First-principles data

According to PET-OMAD-S (machine-learned potential), the (110) chalcopyrite ZnSiSb2 surface (slab thickness = 10.7 Å) has a surface formation energy of 0.61 J/m².

According to SevenNet-l3i5 (machine-learned potential), neutral V_Al (site 2 of 3) in trigonal Ni2AgAl3 in P3m1 (supercell size: 24 atoms, reference: pure elements) has a ΔE_f of 1.63 eV.